DFT results

r2SCAN meta-GGA predicts that MoTaO (C2) has a net magnetization of 0.00 μB/atom.

r²SCAN+U gives SnCuO3 (P-1) a net magnetization of 0.00 μB/atom.

r²SCAN+U+rVV10 gives Fe3O3(OH)3·H2O (P1) a net magnetization of 0.00 μB/atom.

r2SCAN meta-GGA gives Ga2Ni3Ge (Pnma) a net magnetization of 0.00 μB/atom.